Compound	Symmetry	Method	Remark	E$_f$ [eV per atom]
SrRuIrO6	P312	WC	doubtful: it includes the strain energy of another functional's geometry	-1.42
Sr$_2$Zn$_2$In$_2$Al$_3$Ga	C2, monoclinic	rev-vdW-DF2	doubtful: it includes the strain energy of another functional's geometry	-0.31